First-principles data

SiO2 on Si0.75Ge0.25(001) strained to Si, Si dangling bond (backed by two Si and one Ge, a model of the Pb1 centre) near the interface, 1.0 Å into the Si0.75Ge0.25 from interface 1 | hybrid DFT (HSE06) (remark: one site in one model; one charge is only metastable; this method failed its lab check on Si and SiC) | vertical transition level relative to the valence band maximum of Si0.75Ge0.25, q = +1 → 0 0.24 eV | ionic relaxation energy in charge state 0 after a vertical transition from charge state +1 0.36 eV | 1D configuration coordinate offset ΔQ, charge states +1/0 3.2 amu^½ Å